1. reaction Ru(cymene)* → Ru* + cymene* on Ru(10-11), cymene: p-cymene: harmonic transition-state theory on RPBE//rev-vdW-DF2 (remark: the path may rise further; only an estimate, as no saddle converged) decadic logarithm of the forward rate coefficient in s⁻¹ at 200 °C -2.4, decadic logarithm of the forward rate coefficient in s⁻¹ at 300 °C 0.3, decadic logarithm of the forward rate coefficient in s⁻¹ at 400 °C 2.3, log10 of the reverse rate constant in s⁻¹ at 300 °C, per site at unit coverages 3.2
2. *BN(CH3)2 → *N(CH3)2 + *B over Mo(111): harmonic transition-state theory on r²SCAN+rVV10//rev-vdW-DF2 (remark: the same calculation in rev-vdW-DF2 missed its lab check on barriers) decadic logarithm of the forward rate coefficient in s⁻¹ at 200 °C 1.9, decadic logarithm of the forward rate coefficient in s⁻¹ at 300 °C 3.9, decadic logarithm of the forward rate coefficient in s⁻¹ at 400 °C 5.3
3. CH2NCH2 + O → CH2NCH + OH reaction with all species adsorbed on Cu(111): harmonic transition-state theory on r²SCAN+rVV10//rev-vdW-DF2 (remark: the same calculation in rev-vdW-DF2 missed its lab check on barriers) log10 of the forward rate coefficient in s⁻¹ per surface site at 200 °C, for unit coverages of the reactants 3.7, log10 of the forward rate coefficient in s⁻¹ per surface site at 300 °C, for unit coverages of the reactants 5.3, log10 of the forward rate coefficient in s⁻¹ per surface site at 400 °C, for unit coverages of the reactants 6.5, log10 of the reverse rate constant in s⁻¹ at 300 °C, per site at unit coverages 5.5
4. reaction Mo((CH3)3CN)(N(CH3)2)2* → Mo((CH3)3CN)(N(CH3)2)* + N(CH3)2* on Si-terminated tetragonal MoSi2(112): harmonic transition-state theory on r²SCAN+rVV10//rev-vdW-DF2 (remark: the same calculation in rev-vdW-DF2 missed its lab check on barriers; the barrier may be too low, as DFT didn't follow the whole path) decadic logarithm of the forward rate coefficient in s⁻¹ at 200 °C 10.6, decadic logarithm of the forward rate coefficient in s⁻¹ at 300 °C 11.1, decadic logarithm of the forward rate coefficient in s⁻¹ at 400 °C 11.5, log10 of the reverse rate constant in s⁻¹ at 300 °C, per site at unit coverages 2.5